Simulation summary

crystal  space group  system  method  remark  result
cubic HfN  Fm-3m, no. 225  randomly placed Mo atoms on Hf sites, 2.9 defects per 100 lattice sites, i.e. 6% of the Hf sublattice, static lattice, directionally averaged  LDA + Kubo-Greenwood on PBEsol geometries  not checked against measurements  residual electrical resistivity 26.0 μΩ·cm; specific residual resistivity of the defects ρ_0/c 9.0 μΩ cm per % of sites
orthorhombic Rh₂Si  Pnma, no. 62  randomly placed Rh atoms on Si sites, 6.2 defects per 100 lattice sites, i.e. 19% of the Si sublattice, static lattice, directionally averaged  PBEsol + Kubo-Greenwood  not checked against measurements; may be somewhat high, as the method gives the perfect crystal a resistivity too; the perfect host distorts too  residual electrical resistivity 106 μΩ·cm; specific residual resistivity of the defects ρ_0/c 17 μΩ cm per % of sites
tetragonal WSi₂  I4/mmm, no. 139  randomly placed interstitial N atoms, 5.8 defects per 100 lattice sites, static lattice, directionally averaged  LDA + Kubo-Greenwood on PBEsol geometries  not checked against measurements; the cells have too few levels near the Fermi level for a sure extrapolation; the true value may be far higher, owing to localization; the host has few or slow carriers, so it may be off severalfold  residual electrical resistivity 375 μΩ·cm; specific residual resistivity of the defects ρ_0/c 64 μΩ cm per % of sites
amorphous RhAl  -  melt-quenched, atoms at rest  r2SCAN + Kubo-Greenwood on PBEsol geometries  this method missed its lab check on glasses; a learned potential made the glass  ρ_0 179 μΩ·cm
cubic Mo₃Si  Pm-3n, no. 223  randomly placed Mo atoms on Si sites, 3.1 defects per 100 lattice sites, i.e. 12% of the Si sublattice, static lattice, directionally averaged  LDA + Kubo-Greenwood on PBEsol geometries  not checked against measurements  residual electrical resistivity 60.3 μΩ·cm; specific residual resistivity of the defects ρ_0/c 19 μΩ cm per % of sites
hexagonal Pd₂Si  P-62m, no. 189  randomly placed interstitial O atoms, 3.2 defects per 100 lattice sites, static lattice, directionally averaged  PBEsol + Kubo-Greenwood  not checked against measurements; part may come from the host's own distortion; many defects may have changed form on relaxing; a cell changed shape, which a film might not allow  residual electrical resistivity 117 μΩ·cm; specific residual resistivity of the defects ρ_0/c 37 μΩ cm per % of sites
cubic Mo₃Al  Pm-3n, no. 223  antisite disorder, long-range order parameter S = 0.89, with 1 fully ordered and 0 fully disordered, static lattice, directionally averaged  r2SCAN + Kubo-Greenwood on PBEsol geometries  not checked against measurements  residual electrical resistivity 102 μΩ·cm
orthorhombic NiSi  Pnma, no. 62  randomly placed interstitial C atoms, defect-to-lattice-site ratio 12.0:100, initialized at the site selected by a machine-learned force field, phonons excluded, orientational average  PBEsol + Kubo-Greenwood  not checked against measurements; the interstitials may not be on their most stable site; another site could change it twofold or more; the lattice partly rebuilt itself on relaxing; a cell changed shape, which a film might not allow  residual electrical resistivity 199 μΩ·cm; specific residual resistivity of the defects ρ_0/c 17 μΩ cm per % of sites
cubic Al₂Ca  Fd-3m, no. 227  antisite disorder, long-range order parameter S = 0.76, with 1 fully ordered and 0 fully disordered, static lattice, directionally averaged  PBEsol + Kubo-Greenwood  not checked against measurements  residual electrical resistivity 82.4 μΩ·cm
cubic Rh  Fm-3m, no. 225  randomly placed Al atoms on Rh sites, 5.8 defects per 100 lattice sites, static lattice, directionally averaged  LDA + Kubo-Greenwood on PBEsol geometries  not checked against measurements  residual electrical resistivity 19.8 μΩ·cm; specific residual resistivity of the defects ρ_0/c 3.4 μΩ cm per % of sites
monoclinic CuAl  C2/m, no. 12  randomly placed Al vacancies, 6.0 defects per 100 lattice sites, i.e. 12% of the Al sublattice, static lattice, directionally averaged  r2SCAN + Kubo-Greenwood on PBEsol geometries  not checked against measurements  residual electrical resistivity 42.7 μΩ·cm; specific residual resistivity of the defects ρ_0/c 7.1 μΩ cm per % of sites
RuSi  Pm-3m  randomly placed Si vacancies, 11.8 per 100 lattice sites, or 24% of the Si sites, atoms at rest, averaged over directions  LDA + Kubo-Greenwood on PBEsol geometries  not checked against measurements  residual electrical resistivity 61.4 μΩ·cm; specific residual resistivity of the defects ρ_0/c 5.2 μΩ cm per % of sites
cubic Ta  Im-3m, no. 229  randomly placed interstitial N atoms, 3.0 defects per 100 lattice sites, static lattice, directionally averaged  PBEsol + Kubo-Greenwood  not checked against measurements  residual electrical resistivity 13.8 μΩ·cm; specific residual resistivity of the defects ρ_0/c 4.6 μΩ cm per % of sites
tetragonal Mo₂N  I4₁/amd, no. 141  randomly placed Al atoms on Mo sites, 12.0 defects per 100 lattice sites, i.e. 18% of the Mo sublattice, static lattice, directionally averaged  LDA + Kubo-Greenwood on PBEsol geometries  not checked against measurements; the perfect host distorts too; even the perfect host changes shape in PBEsol, so it may not keep this structure  residual electrical resistivity 136 μΩ·cm; specific residual resistivity of the defects ρ_0/c 11 μΩ cm per % of sites
amorphous-phase Ti₃₆Al₅₄C₁₀  -  melt-and-quench structure, atoms held fixed  r2SCAN + Kubo-Greenwood on PBEsol geometries  this method missed its lab check on glasses; some light atoms bonded to each other; a learned potential made the glass  ρ_0 193 μΩ·cm
amorphous-phase Al₃Zr  -  melt-and-quench structure, atoms held fixed  LDA + Kubo-Greenwood on PBEsol geometries  the same calculation in r2SCAN missed its lab check on glasses; a learned potential made the glass  ρ_0 161 μΩ·cm
cubic NiAl  Pm-3m, no. 221  randomly placed interstitial N atoms, 11.8 defects per 100 lattice sites, static lattice, directionally averaged  r2SCAN + Kubo-Greenwood on PBEsol geometries  not checked against measurements  residual electrical resistivity 166 μΩ·cm; specific residual resistivity of the defects ρ_0/c 14 μΩ cm per % of sites
tetragonal CuAl₂  I4/mcm, no. 140  randomly placed Cu vacancies, 2.9 defects per 100 lattice sites, i.e. 9% of the Cu sublattice, static lattice, directionally averaged  r2SCAN + Kubo-Greenwood on PBEsol geometries  not checked against measurements; the extrapolation to zero broadening is over 20% unsure  residual electrical resistivity 5.7 μΩ·cm; specific residual resistivity of the defects ρ_0/c 2.0 μΩ cm per % of sites
cubic W  Im-3m, no. 229  randomly placed interstitial N atoms, 12.0 defects per 100 lattice sites, static lattice, directionally averaged  r2SCAN + Kubo-Greenwood on PBEsol geometries  not checked against measurements; spin-orbit coupling, which is left out, would probably raise it  residual electrical resistivity 65.6 μΩ·cm; specific residual resistivity of the defects ρ_0/c 5.5 μΩ cm per % of sites
tetragonal W₅Si₃  I4/mcm, no. 140  randomly placed Si vacancies, 6.2 defects per 100 lattice sites, i.e. 17% of the Si sublattice, static lattice, directionally averaged  LDA + Kubo-Greenwood on PBEsol geometries  not checked against measurements; spin-orbit coupling, which is left out, would probably raise it  residual electrical resistivity 99.2 μΩ·cm; specific residual resistivity of the defects ρ_0/c 16 μΩ cm per % of sites
cubic CoSi₂  Fm-3m, no. 225  randomly placed P atoms on Si sites, 12.1 defects per 100 lattice sites, i.e. 18% of the Si sublattice, static lattice, directionally averaged  r2SCAN + Kubo-Greenwood on PBEsol geometries  not checked against measurements; the extrapolation to zero broadening is over 20% unsure  residual electrical resistivity 9.4 μΩ·cm; specific residual resistivity of the defects ρ_0/c 0.78 μΩ cm per % of sites
tetragonal Re₂Al  I4/mmm, no. 139  antisite disorder, long-range order parameter S = -0.01, with 1 fully ordered and 0 fully disordered, static lattice, directionally averaged  r2SCAN + Kubo-Greenwood on PBEsol geometries  not checked against measurements; a cell changed shape, which a film might not allow  residual electrical resistivity 188 μΩ·cm
Mo  Im-3m  randomly placed Al atoms on Mo sites, 3.0 per 100 lattice sites, atoms at rest, averaged over directions  r2SCAN + Kubo-Greenwood on PBEsol geometries  not checked against measurements  residual electrical resistivity 17.8 μΩ·cm; specific residual resistivity of the defects ρ_0/c 5.9 μΩ cm per % of sites
orthorhombic Cu₃Al  Pmmn, no. 59  antisite disorder, long-range order parameter S = 0.00, with 1 fully ordered and 0 fully disordered, static lattice, directionally averaged  r2SCAN + Kubo-Greenwood on PBEsol geometries  not checked against measurements; over 15% unsure, as the sampled cells differ  residual electrical resistivity 24.8 μΩ·cm